HSE06 hybrid DFT predicts that the C–Cu complex (C_O–Cu_i) in quartz (SiO2) [No. 154] (net magnetization 0 μB (q = +3), 1 μB (q = +2), metastable geometry for q = +2) (remark: the same atoms are lower as another defect; the pair isn't bound at some charges; an unsure charge correction) has a mass-weighted displacement ΔQ between the charge states (+3/+2) of 7.02 amu^½ Å and a largest displacement of an atom between the charge states (+3/+2) of 0.81 Å.

HISS gives As substituting for Zr in monoclinic ZrO2 [No. 14] (overall spin moment 1 μB when the defect charge is 0, 0 μB when it is -1) (remark: one charge is never the lowest (negative U)) a mass-weighted displacement ΔQ between the charge states (0/-1) of 2.66 amu^½ Å and a largest displacement of an atom between the charge states (0/-1) of 0.37 Å.